{"compound": "cesium bismuth sulfide (CsBiS2)", "space_group": "R3m", "method": "PBEsol+D3(BJ)", "mean electron mass [m_e]": 0.22}
{"compound": "BiIn2LaTe2S2", "space_group": "P2/m", "method": "r2SCAN", "remark": "doubtful: the gap is so narrow that the bands may be inverted", "mean electron mass [m_e]": 0.14}
{"compound": "GaB3N4", "space_group": "P-43m", "method": "LDA", "mean electron mass [m_e]": 0.51}
{"compound": "Ga7As3Sb4", "space_group": "R3m", "method": "MGGAC", "mean electron mass [m_e]": 0.14}